LaBiAl2O6 (I-42m), +0.75% strain applied along the [100] axis
functional: r2SCAN
average electron effective mass: 0.31 m_e

CdZnSSe (Pmm2), +1.5% biaxial strain in the (100) plane
functional: r2SCAN
mean atomic volume: 24.3 Å³ per atom

HfTi6C2N5 (R3m), -2.4% (0001) biaxial strain
functional: PBEsol
computed energy gap: 0.00 eV

CdHgZnS3 (Cm)
functional: r2SCAN
ΔEf: -0.65 eV atom⁻¹

GeBiSbTe4, 2D sheet, +2% in-plane uniaxial strain perpendicular to the shortest lattice vector, other dimensions fixed
functional: PBE
remark: doubtful
EA: 5.05 eV

spinel Sn3N4
functional: PBE
mean atomic volume: 13.6 Å³ per atom

Ag2S (Cmcm), initial symmetry P21/c
functional: MACE-MPA-0+D3(BJ) (machine-learned potential)
remark: doubtful: it relaxed to a cell whose proportions differ from the given one's by over 8%
ΔEf: -0.07 eV atom⁻¹
experiment: Ag2S (P21/c): formation enthalpy = -32.6 kJ/mol

YRe2SiC (Cmcm)
functional: r2SCAN
density of states N(E) averaged over approximately EF ± 0.2 eV: 0.424 states/eV per atom

Ti5CN4 (I4/m)
functional: r2SCAN
density of states N(E) averaged over approximately EF ± 0.2 eV: 0.376 states/eV per atom

InSbSe3 (R3m), -0.75% biaxial strain in the (0001) plane
functional: LDA
mean atomic volume: 24.6 Å³ per atom

ordered MoS1.5Se0.5 (P3m1)
functional: r2SCAN+D3(BJ)
mean atomic volume: 18.5 Å³ per atom

Ba2TiPbO6 (Amm2), +0.75% (001) biaxial strain
functional: PBE
computed energy gap: 0.47 eV

LiFe2Al3O8 (R3m)
functional: PBE+U
ΔEf: -2.69 eV atom⁻¹

MnSb2F12, sheet, +0.75% uniaxial strain in its plane, at right angles to a shortest lattice vector
functional: r2SCAN
transverse in-plane strain ε_trans: -0.243 %

Sn2Zn2Se3Te (P4/mmm)
functional: LDA
bulk modulus B: 66 GPa

Pt3Cu3Al2 (R-3m)
functional: PBE
density of states N(E) averaged over approximately EF ± 0.2 eV: 0.319 states/eV per atom